Task: estimate the r2SCAN+U result for SrFe2O4 (Cmmm).
Answer: ρ 4.90 g/cm3 and ΔE vs. competing phases 116 meV atom⁻¹

Q: What does r2SCAN+U+rVV10 give for monoclinic CsWMoCl<sub>7</sub> (#4)?
A: The ρ is 4.18 g/cm3 and the ΔE vs. competing phases is 25 meV atom⁻¹.

Task: estimate the r2SCAN result for Eu2MgF6 (P-3).
Answer: ρ 6.33 g/cm3, ΔE vs. competing phases 27 meV atom⁻¹ and atomization energy per atom 5.24 eV atom⁻¹

Q: What does r2SCAN give for VFeCo2As2 (Pmn21)?
A: The ρ is 8.09 g/cm3, the ΔE vs. competing phases is 143 meV atom⁻¹, the atomization energy per atom is 4.32 eV atom⁻¹ and the D(E<sub>F</sub>) is 0.63 per eV per atom.

Task: estimate the r2SCAN result for LiAuIn2Te4 (I-4).
Answer: ρ 5.89 g/cm3, ΔE vs. competing phases 25 meV atom⁻¹ and atomization energy per atom 2.89 eV atom⁻¹

Task: estimate the PBE result for TaRu3B (Pm-3m).
Answer: ρ 12.23 g/cm3, ΔE vs. competing phases 71 meV atom⁻¹, atomization energy per atom 7.25 eV atom⁻¹ and D(E<sub>F</sub>) 0.27 per eV per atom

Q: What does r2SCAN+rVV10 give for hexagonal calcium zinc oxysulfide (#186)?
A: The ρ is 3.74 g/cm3, the ΔE vs. competing phases is 9 meV atom⁻¹ and the atomization energy per atom is 4.57 eV atom⁻¹.
Measurements on CaZnOS (P63mc) find a density of 3.66 g/cm³ (hexagonal, calculated from lattice parameters).

Task: estimate the r2SCAN result for TiMo2B2 (P4/mbm).
Answer: ρ 7.72 g/cm3, atomization energy per atom 6.35 eV atom⁻¹ and D(E<sub>F</sub>) 0.215 per eV per atom

Q: What does r2SCAN+D4 give for rhombohedral Bi<sub>2</sub>Ge<sub>3</sub>Te<sub>6</sub> (#166)?
A: The ρ is 6.96 g/cm3 and the ΔE vs. competing phases is 53 meV atom⁻¹.
In experiments on it, the density is 7.111 g/cm³ (trigonal, X-ray density).

Task: estimate the r2SCAN+rVV10 result for triclinic Rb<sub>3</sub>Bi<sub>2</sub>Br<sub>9</sub> (#1).
Answer: ρ 4.26 g/cm3, ΔE vs. competing phases 36 meV atom⁻¹ and atomization energy per atom 2.83 eV atom⁻¹
Experiment gives Rb3Bi2Br9 (phase not stated) a density of 4.51 g/cm³ (single crystal).

Task: estimate the r2SCAN result for AgAuCl4 (C2/c).
Answer: ρ 4.68 g/cm3, ΔE vs. competing phases 11 meV atom⁻¹ and atomization energy per atom 2.44 eV atom⁻¹

Q: What does r2SCAN give for cubic KBa<sub>2</sub>IO<sub>6</sub> (#225)?
A: The ρ is 5.54 g/cm3, the ΔE vs. competing phases is 17 meV atom⁻¹ and the atomization energy per atom is 4.24 eV atom⁻¹.

Task: estimate the r2SCAN result for tetragonal trichromium tetroxide (#141).
Answer: ρ 5.08 g/cm3, ΔE vs. competing phases 97 meV atom⁻¹ and atomization energy per atom 5.34 eV atom⁻¹

Task: estimate the r2SCAN+rVV10 result for rhombohedral MnCu<sub>4</sub>Sb<sub>2</sub> (#166).
Answer: ρ 8.01 g/cm3, ΔE vs. competing phases 127 meV atom⁻¹, atomization energy per atom 3.60 eV atom⁻¹ and D(E<sub>F</sub>) 0.28 per eV per atom

Task: estimate the r2SCAN result for Sr2PdGe2O7 (C2/c).
Answer: ρ 5.17 g/cm3, ΔE vs. competing phases 152 meV atom⁻¹ and atomization energy per atom 4.99 eV atom⁻¹

Task: estimate the PBEsol result for LuAcO3 (I4/mcm).
Answer: ρ 10.04 g/cm3

Task: estimate the r2SCAN result for monoclinic GdCu<sub>2</sub>O<sub>4</sub> (#15).
Answer: ρ 7.43 g/cm3, ΔE vs. competing phases -66 meV atom⁻¹ and atomization energy per atom 5.17 eV atom⁻¹

Q: What does r2SCAN give for rhombohedral Ni<sub>3</sub>Fe<sub>2</sub>GeO<sub>8</sub> (#166)?
A: The ρ is 5.76 g/cm3, the ΔE vs. competing phases is 0 meV atom⁻¹ and the atomization energy per atom is 5.10 eV atom⁻¹.

Q: What does r2SCAN+U give for tetragonal K<sub>2</sub>FeSiO<sub>4</sub> (#82)?
A: The ρ is 3.12 g/cm3 and the ΔE vs. competing phases is 31 meV atom⁻¹.

Q: What does r2SCAN give for tetragonal BaZnBiAs (#139)?
A: The ρ is 7.04 g/cm3, the ΔE vs. competing phases is 42 meV atom⁻¹, the atomization energy per atom is 2.95 eV atom⁻¹ and the D(E<sub>F</sub>) is 0.12 per eV per atom.

Task: estimate the r2SCAN result for tetragonal BaPrMn<sub>2</sub>O<sub>5</sub> (#123).
Answer: ρ 6.41 g/cm3, ΔE vs. competing phases -37 meV atom⁻¹ and D(E<sub>F</sub>) 0.08 per eV per atom

Task: estimate the r2SCAN result for tetragonal LaCoNiP<sub>2</sub> (#119).
Answer: ρ 6.56 g/cm3, ΔE vs. competing phases 10 meV atom⁻¹, atomization energy per atom 5.05 eV atom⁻¹ and D(E<sub>F</sub>) 0.42 per eV per atom

Task: estimate the r2SCAN result for trigonal BaEuAl<sub>4</sub>O<sub>8</sub> (#162).
Answer: ρ 4.60 g/cm3, ΔE vs. competing phases 17 meV atom⁻¹ and atomization energy per atom 6.25 eV atom⁻¹

Q: What does r2SCAN give for tetragonal ThMnOsGe<sub>2</sub> (#119)?
A: The ρ is 11.29 g/cm3, the ΔE vs. competing phases is 2 meV atom⁻¹, the atomization energy per atom is 5.56 eV atom⁻¹ and the D(E<sub>F</sub>) is 0.33 per eV per atom.